Simulation summary

* (001) Ti<sub>5</sub>Ru<sub>6</sub>Sb surface (No. 71), film thickness 19.6 Å: HSE06 work function 4.71 eV
* Mg<sub>2</sub>Rh<sub>6</sub>C (No. 225), germanium substituting for carbon, substitution level 1/4: r2SCAN substitution energy 1.60 eV
* Mo4GaTe4S4 (I-4m2), Cl substituting for S, 1 in 8: r2SCAN spin polarisation near the Fermi level -11.51 %, net spin moment of the cell 0.997 μB, largest spin moment on one atom 0.227 μB
* InAl<sub>2</sub>BP<sub>4</sub> (No. 38), germanium substituting for boron, substitution level 1/4: r2SCAN lattice constant a 3.862 Å, lattice constant b 7.705 Å, lattice constant c 10.78 Å, mean distance from the doped site to its 4 nearest neighbours 2.517 Å, change in volume per atom 3.054 %
* Ti<sub>3</sub>Se<sub>4</sub> (No. 176), hafnium substituting for titanium, substitution level 1/12: HISS (remark: doubtful: the average over energy may be far from the value at the Fermi level itself, and can even change the other way) density of states within about 0.4 eV of the Fermi level 0.316 states/eV per atom
* Au<sub>2</sub>ZnAt<sub>4</sub> (No. 111), indium substituting for zinc, substitution level 1/4: PBEsol substitution energy 0.56 eV
* TaSi<sub>2</sub> (No. 153), potassium substituting for tantalum, substitution level 1/9: PBEsol substitution energy 6.49 eV
* (11-20) BaAu<sub>3</sub>Si surface (No. 160), film thickness 16.9 Å: r2SCAN mean distance to the nearest neighbour 2.615 Å
* (010) ordered Hg<sub>0.5</sub>Zn<sub>0.5</sub>S<sub>0.75</sub>Se<sub>0.25</sub> surface (No. 8), film thickness 8.0 Å: r2SCAN electron affinity 4.30 eV
* (100) beta-BiF<sub>3</sub> surface, film thickness 16.3 Å: HSE12s ionization energy 8.44 eV
* Ta<sub>2</sub>RuN<sub>3</sub> (No. 189): WC (remark: doubtful: it includes the strain energy of another functional's geometry) formation energy -1.08 eV/atom
* (110) BaMnAs<sub>2</sub>O<sub>8</sub> surface (No. 12), film thickness 8.9 Å: MGGAC (remark: not the ground state) net magnetic moment 0.25 μB/atom